| Compound | Theory | First reactant's reacting Hf–F bond length [Å] | Mayer bond order of the reacting Hf-F bond in the first reactant | Hirshfeld partial charge on the Hf atom of the first reactant [e] | R_Al–H (reacting bond in reactant 2) [Å] | Al–H Mayer bond order in the second reactant (reacting bond) | Hirshfeld charge on Al in the second reactant [e] |
|---|---|---|---|---|---|---|---|
| the gas-phase ligand exchange HfHF3 + AlH3 → HfH2F2 + AlH2F | ωB97X-D3(BJ) | 1.90 | 0.99 | 0.96 | 1.59 | 0.95 | 0.49 |